{"formula": "amorphous InGaZnO_x (In/Ga/Zn molar ratio 1/3/2)", "case": "Ga atom (with a share of the trapped electrons; neighbours O at 1.83, 1.97 and 2.02 Å; nearest metal In at 2.64 Å; 2.2 Å from the defect) at an O vacancy holding one H (charge -1; as H on metal; the missing O was bonded to 1 In and 3 Ga; nearest metals Ga at 1.8 Å, Ga at 2.2 Å, In at 2.2 Å, Ga at 2.4 Å and Ga at 3.0 Å)", "xc": "HSE06 on r2SCAN geometries", "remark": "such values missed their lab check; a learned potential made the glass; metals trap two of the electrons, and in HSE06 such forms are almost never as stable as charge +1; includes a lasting rearrangement of the glass", "gallium-71 quadrupolar coupling C_Q [MHz]": -32.4, "electric field gradient asymmetry parameter": 0.37}
{"formula": "non-crystalline Ga-Zn oxide of metal composition Ga:Zn = 1:2", "case": "Ga atom (bonded to 4 O; to 5 O without the defect; 2.75 Å from the defect) at interstitial H (charge -1; as a hydroxyl; nearest metals Ga at 2.3 Å, Zn at 2.4 Å, Ga at 2.7 Å, Ga at 2.8 Å and Zn at 2.9 Å)", "xc": "LAK on r2SCAN geometries", "remark": "such values missed their lab check; a learned potential made the glass; metals trap two of the electrons, and in HSE06 such forms are almost never as stable as charge +1", "gallium-71 quadrupolar coupling C_Q [MHz]": -22.8}